r2SCAN run on a-InZnO (In:Zn = 1:3), Zn atom (neighbours O at 1.94, 1.94 and 1.98 Å; nearest metal Zn at 2.93 Å; 1.85 Å from the defect) with the most spin in its sphere at an O vacancy (charge +1; the missing O was bonded to 1 In and 3 Zn; nearest metals Zn at 1.9 Å, Zn at 2.0 Å, Zn at 2.4 Å, In at 2.6 Å and Zn at 3.1 Å) (remark: not checked against measurements; a learned potential made the glass; it may ionize in a larger cell; the isotropic part lacks core polarization; this form is never the stable one in HSE06) finished: isotropic ⁶⁷Zn hyperfine coupling = 158 MHz, principal ⁶⁷Zn hyperfine value (smallest in size) = 151 MHz, principal ⁶⁷Zn hyperfine value (middle in size) = 153 MHz, principal ⁶⁷Zn hyperfine value (largest in size) = 169 MHz
HSE06 on r²SCAN geometries run on InGaZnO₄ quenched into the amorphous state at 3 K ps⁻¹, Zn atom (neighbours O at 1.95, 2.00, 2.02 and 2.12 Å; nearest metal Zn at 2.80 Å; 1.88 Å from the defect) at an O vacancy (charge +1; the missing O was bonded to 1 In, 1 Ga and 2 Zn; nearest metals Ga at 1.8 Å, Zn at 1.9 Å, In at 2.5 Å, Zn at 2.8 Å and Ga at 3.6 Å) (remark: not checked against measurements; a learned potential made the glass; it may ionize in a larger cell; the isotropic part lacks core polarization; this form is never the stable one in HSE06) finished: isotropic ⁶⁷Zn hyperfine coupling = 46.2 MHz, principal ⁶⁷Zn hyperfine value (smallest in size) = 42.0 MHz, principal ⁶⁷Zn hyperfine value (middle in size) = 45.0 MHz, principal ⁶⁷Zn hyperfine value (largest in size) = 51.5 MHz
r2SCAN run on a-GaZnO (Ga:Zn = 1:5), Zn atom (neighbours O at 1.96, 2.03 and 2.06 Å; nearest metal Zn at 2.55 Å; 4.14 Å from the defect) at an O vacancy holding one H (charge 0; as H on metal; the missing O was bonded to 1 Ga and 2 Zn; nearest metals Ga at 1.6 Å, Zn at 2.1 Å, Zn at 2.9 Å, Zn at 3.1 Å and Zn at 3.5 Å) (remark: not checked against measurements; a learned potential made the glass; the isotropic part lacks core polarization; this form is never the stable one in HSE06) finished: isotropic ⁶⁷Zn hyperfine coupling = 251 MHz, principal ⁶⁷Zn hyperfine value (smallest in size) = 240 MHz, principal ⁶⁷Zn hyperfine value (middle in size) = 243 MHz, principal ⁶⁷Zn hyperfine value (largest in size) = 272 MHz
LAK on r²SCAN geometries run on a-GaZnO (Ga:Zn = 1:2), Zn atom (neighbours O at 1.92, 1.97, 1.99 and 2.14 Å; nearest metal Ga at 3.00 Å; 4.4 Å from the defect) at an O vacancy (charge +1; the missing O was bonded to 4 Zn; nearest metals Zn at 1.7 Å, Zn at 1.7 Å, Zn at 2.2 Å, Zn at 3.2 Å and Zn at 3.3 Å) (remark: not checked against measurements; a learned potential made the glass; the structure isn't a minimum in HSE06; the isotropic part lacks core polarization; this form is never the stable one in HSE06) finished: isotropic ⁶⁷Zn hyperfine coupling = 10.3 MHz, principal ⁶⁷Zn hyperfine value (smallest in size) = 9.3 MHz, principal ⁶⁷Zn hyperfine value (middle in size) = 9.5 MHz, principal ⁶⁷Zn hyperfine value (largest in size) = 12.0 MHz